Computed values

## the aqueous cleavage of the Sn-O bond of Sn(OH)3-OSn(OH)2CH3 (a cluster model of a tin-oxo resist) by acid hydrolysis with H3O⁺, 3 further explicit waters, etchant at 1 mol/L, hydrolysis
r²SCAN-D4/SMD//B3LYP-D4 results
remark: this method missed its lab check; the change with temperature is unreliable; the metal has fewer neighbors than in many solids, so may react far more easily than its film; the metal may hold too few waters; ωB97M-V's barriers on metals are below measured ones; forms with a further bridge, which can be much lower, were left out
per-bond log10 TST rate (rate in s⁻¹) for 1 M etchant at T = 80 °C: 3.6
per-bond log10 TST rate (rate in s⁻¹) for 1 M etchant at T = 160 °C: 5.3

## wurtzite-phase Al0.67Sc0.33N(0001) layer between two platinum (111) contacts held at the same potential, 8 cation planes thick, ordered alloy with zigzag chains of the rarer cation, fcc Pt strained to fit the film, single domain, with 1 N added for each outermost cation at its top interface, polarized toward the top interface, at the interface that the polarization points toward
r²SCAN+rVV10 results
remark: not checked against measurements
areal density of N(film)–Pt(electrode) contacts: 21.7 per nm²
minimum d(N–Pt) across the interface (film N, electrode Pt): 1.96 Å
average N–Pt contact length (N in the film, Pt in the electrode): 2.05 Å
areal density of Sc(film)–Pt(electrode) contacts: 10.9 per nm²
minimum d(Sc–Pt) across the interface (film Sc, electrode Pt): 3.40 Å
average Sc–Pt contact length (Sc in the film, Pt in the electrode): 3.51 Å

## monomeric trimethylaluminum on bare Ni(111), coverage 1.20 per nm², reacted: split into AlCH3 (on Ni) and 2 × CH3 (on Ni), 2 Al-C bonds opened
vdW-DF2 results
remark: the same calculation in r2SCAN+rVV10 missed its lab check; counts from the monomer, though the vapour can be largely dimers; other products may be lower
energy change on reactive adsorption of the gas-phase molecule (negative if exothermic): -0.71 eV

## amorphous In-Ga-Zn oxide (In:Ga:Zn = 1:3:2), H atom (of a hydroxyl; nearest O at 0.968 and 2.35 Å; its O has Ga at 1.85 Å (which has 4 O), Zn at 2.12 Å (5 O)) at interstitial H (charge +1; as a hydroxyl; nearest metals Ga at 2.4 Å, Zn at 2.5 Å, Zn at 2.8 Å, Zn at 2.9 Å and Zn at 2.9 Å)
r2SCAN results
remark: such values missed their lab check, which had only other elements; a learned potential made the glass
²H C_Q: 0.289 MHz
electric field gradient asymmetry parameter: 0.08

## In-Ga-Zn oxide (amorphous, 3:2:1 metal atomic ratio), In atom (neighbours O at 2.16, 2.21, 2.23, 2.24 and 2.37 Å; H at 1.87 Å; nearest metal Ga at 3.12 Å; 1.87 Å from the defect) at interstitial H (charge -1; as H on metal; nearest metals In at 1.9 Å, In at 2.0 Å, Ga at 2.8 Å, Ga at 3.0 Å and In at 3.5 Å)
r2SCAN results
remark: such values missed their lab check, which had only other elements; a learned potential made the glass; the structure isn't a minimum in HSE06; usually not the lowest form at this charge
QCC C_Q for In-115: 204 MHz
electric field gradient asymmetry parameter: 0.86

## amorphous InGaZnO4 (cooled at 3 K/ps), In atom (bonded to 6 O; 3.87 Å from the defect) at an O vacancy (charge 0; the missing O was bonded to 1 In, 1 Ga and 2 Zn; nearest metals In at 1.5 Å, Ga at 1.8 Å, Zn at 2.2 Å, Zn at 2.7 Å and Ga at 3.5 Å)
r2SCAN results
remark: not checked against measurements; a learned potential made the glass; includes a lasting rearrangement of the glass; with the core hole its sign may differ
ΔEB(In 1s, initial state) with respect to the pristine-film In average: 0.01 eV
initial-state In 1s core-level binding energy shift relative to the same atom in the defect-free structure: 0.03 eV

## initially bare amorphous Al2O3, after replacing 9.9 O per nm² by 2 F each, 1.11 nm² cell
r²SCAN+rVV10 results
remark: a rebuilt layer, which a real surface needn't reach; from a provisional projection; one patch of a glass that a learned potential made; the slab may be too thin
ICOHP before modification, averaged over the intact back bonds between O and lifted surface Al bound to 4 added F: -6.14 eV
average ICOHP of the intact Al–O back bonds after modification for a lifted surface Al atom bonded to 4 added F: -5.73 eV

## In-Ga-Zn oxide (amorphous, 5:1:3 metal atomic ratio), In atom (neighbours O at 2.08, 2.15, 2.18, 2.22, 2.31 and 2.37 Å; nearest metal Zn at 3.01 Å; 2.67 Å from the defect) at interstitial H (charge 0; as H on metal; nearest metals Zn at 1.7 Å, In at 2.7 Å, In at 2.9 Å, Zn at 2.9 Å and In at 3.5 Å)
LAK on r²SCAN geometries results
remark: a learned potential made the glass; the structure isn't a minimum in HSE06; this form is never the stable one in HSE06
spin-up minus spin-down s-electron count in the atomic PAW sphere: -0.003 electrons
p contribution to the atom's net spin in its projector augmented-wave (PAW) sphere: -0.004 electrons
d component of the site-projected spin magnetisation (PAW sphere): 0.000 electrons

## copper dialuminide (space group I4/mcm, no. 140), freestanding (100) thin film (t = 1.1 nm), 11 atomic layers, symmetric Al termination, as-cut d12 = 1.09 Å to the subsurface Al layer
r2SCAN results
relaxed d_1,2 (top layer = 1): 0.867 Å
relaxed d_2,3 (top layer = 1): 1.211 Å
relaxed d_3,4 (top layer = 1): 0.804 Å

## SiH3SiH adsorbed on Si-terminated C54-TiSi2(111)
RPBE//rev-vdW-DF2 results
remark: the same calculation in rev-vdW-DF2 missed its lab check
ΔE_form (ref. SiH4(g) and H2(g)): 0.07 eV

## the reaction Ru(acac)2(CO)2* → Ru(CH3C(O)CHC(CH2)O)(acac)(CO)2* + H* on Ru(0001) precovered with 13.2 Al per nm², 1.59 nm² cell, acac: acetylacetonate
rev-vdW-DF2 results
remark: this method missed its lab check on clean surfaces' barriers; the surface itself rearranges; the search may have missed a lower arrangement of the layer
energy of the activated complex relative to the reactant in the gas phase: -1.98 eV

## Mo(110) surface reaction step Zn(C2H5)2F(s) + MoF4(s) → Mo(C2H5)F4(s) + Zn(C2H5)F(s), with (s) denoting an adsorbed surface species
harmonic transition-state theory on optB88-vdW//rev-vdW-DF2 results
remark: the same calculation in rev-vdW-DF2 missed its lab check on barriers; a bond is so stretched that an adsorbate may be little more than its pieces; the barrier may be far too high, as the path may not begin at the reactant's lowest pose; only an estimate, as no saddle converged
base-10 logarithm of the per-site forward rate constant in s⁻¹ at 200 °C and unit coverages: -0.7
base-10 logarithm of the per-site forward rate constant in s⁻¹ at 300 °C and unit coverages: 1.5
base-10 logarithm of the per-site forward rate constant in s⁻¹ at 400 °C and unit coverages: 3.1

## gas-phase reaction MoCl5 + Si(NH2)(OSiH3)3 → Mo(NH2)Cl4 + SiCl(OSiH3)3, second reactant: a molecular model of an amino group on oxide; surface modeled: silicon oxynitride
ωB97X-D3(BJ) results
length of the newly formed Mo–N bond in the first product: 1.86 Å
Mayer bond order (MBO) of the newly formed Mo–N bond in the first product: 1.41
q_Mo (Hirshfeld, product 1): 0.70 e
r(Si–Cl) for the bond formed in the second product: 2.06 Å
Mayer bond order (MBO) of the newly formed Si–Cl bond in the second product: 1.12
Hirshfeld charge of the reaction-site Si atom in the second product: 0.57 e

## In-Ga-Zn oxide (amorphous, 10:1:1 metal atomic ratio), Ga atom (bonded to 6 O; 3.67 Å from the defect) at an O vacancy holding one H (charge +1; as H on metal; the missing O was bonded to 4 In; nearest metals In at 2.0 Å, In at 2.3 Å, In at 2.6 Å, In at 2.7 Å and Ga at 3.4 Å)
HSE06 on r²SCAN geometries results
remark: such values missed their lab check; a learned potential made the glass; the sign means little, as η is near 1
⁷¹Ga quadrupolar coupling constant C_Q: 13.3 MHz

## gas-phase reaction B(OSiMe3)3 → B(OSiMe3)2 + OSiMe3
PBE0-D3(BJ) results
remark: not checked against measurements
bond dissociation energy at 298 K (as an enthalpy): 606.5 kJ mol⁻¹
reaction entropy at a temperature of 298 K and a pressure of 1 bar: 223 J/(mol K)

## substrate-free HfO2 film 4 cation layers thick, cut parallel to the (001) plane of the tetragonal P42/nmc crystal, indices for (a, b, c) = (3.6, 3.6, 5.2) Å, 2 H2O(ads) per 25 Å² on each side
PBEsol on r²SCAN+rVV10 geometries results
remark: the same calculation in r2SCAN+rVV10 missed its lab check; the film left that phase as it relaxed, and what it became depends on the search
reaction energy per H2O taken up by the bare film (negative if exothermic): -1.417 eV

## monoclinic (P21/c) Hf0.5Zr0.5O2 with Sc on 12.5% of the cation sites and compensating vacancies on 3.12% of the O sites, clamped to the polar phase's (001) plane at -2% biaxial strain, in its own lowest orientation, one quasi-random Hf14Zr14Sc4O62 cell
r²SCAN+rVV10 results
theoretical density: 7.655 g/cc
effective polar optical phonon frequency: 369 cm-1

## In-Ga-Zn oxide (amorphous, 4:2:3 metal atomic ratio), Zn atom (bonded to 3 O; to 5 O without the defect; 1.96 Å from the defect) at an O vacancy (charge 0; the missing O was bonded to 1 In, 1 Ga and 2 Zn; nearest metals Ga at 1.7 Å, Zn at 1.9 Å, Zn at 2.0 Å, In at 2.9 Å and Ga at 3.2 Å)
r2SCAN results
remark: such values missed their lab check; a learned potential made the glass; the sign means little, as η is near 1
C_Q(⁶⁷Zn): -14.0 MHz
electric field gradient asymmetry parameter: 0.95

## α-quartz SiO2(0001) with 9.7 geminal silanols per nm², etch step (*O)2SiF2 + Cl2(g) → (*O)SiClF2 + *OCl (Cl2 breaking the Si-O back bond), 1.44 nm² cell
transition-state theory on RPBE//r²SCAN+rVV10 results
remark: r2SCAN+rVV10 missed its lab check on barriers; a lower path may exist
base-10 logarithm of the reaction rate in s⁻¹ per unoccupied site, starting from the gaseous reactant at 1 Torr and 25 °C: -49.8
base-10 logarithm of the reaction rate in s⁻¹ per unoccupied site, starting from the gaseous reactant at 1 Torr and 250 °C: -27.7
base-10 logarithm of the reaction rate in s⁻¹ per unoccupied site, starting from the gaseous reactant at 1 Torr and 600 °C: -15.7

## wurtzite AlN (space group P63mc), vacancy of N, in its lowest form at each charge
HSE06 results
remark: not checked against measurements
relaxation volume of the defect with charge 0: -0.2 Å³
formation energy sensitivity to equibiaxial tensile strain in the (001) plane for the defect with charge 0, ∂E_form/∂ε: 22 meV/%
strain derivative of the defect formation energy for uniaxial stress along [100] (tensile strain positive), charge state 0, minimum over defect orientations: -11 meV/%
strain sensitivity of the defect formation energy under [100] uniaxial tensile stress, signed maximum over orientations (q = 0): 46 meV/%

## Si(111) with one H bonded to every outermost Si atom, etch step (*Si)GeHF2 → *SiH + GeF2(g) (GeF2 leaving), surface area of 1.15 nm² per cell
ωB97M-V//r²SCAN+rVV10 with a CCSD(T) cluster correction results
remark: not checked against measurements
ΔE_rxn (to adsorbed products): 0.42 eV

## gaseous (tert-butylimido)tris(dimethylamido)tantalum (Ta(NtBu)(NMe2)3), C atom (bonded to 3 H and N; one of 6 alike), free gas-phase molecule
r²SCAN+rVV10 results
shortest C–H bond length: 1.09 Å
length of the longest carbon–hydrogen bond: 1.10 Å
interatomic distance between bonded C and N atoms: 1.45 Å

## reaction MoCp(NH)* → MoCpN* + H* on Mo/N-terminated β-Mo2N(001)
optB88-vdW//rev-vdW-DF2 results
remark: the same calculation in rev-vdW-DF2 missed its lab check
activation energy from the adsorbed reactant: 1.28 eV

## elementary step *Al(CH3CH(CH3)O)I → *Al(CH3CH(CH3)O) + *I on the Al termination of Al3Ti(110)
harmonic transition-state theory on rev-vdW-DF2 results
remark: this method missed its lab check on barriers
decadic logarithm of the forward rate coefficient in s⁻¹ at 200 °C: 6.0
decadic logarithm of the forward rate coefficient in s⁻¹ at 300 °C: 7.3
decadic logarithm of the forward rate coefficient in s⁻¹ at 400 °C: 8.2
log10 of the reverse rate constant in s⁻¹ at 300 °C, per site at unit coverages: 12.7